Computed values

Al3Cu2Co (space group P3m1, no. 156) by r2SCAN+rVV10 -> DOS near EF (about ±0.2 eV) 0.416 states/eV per atom, spin polarisation in the vicinity of the Fermi level -20.75 %, largest local spin magnetic moment μ_spin 1.057 Bohr magnetons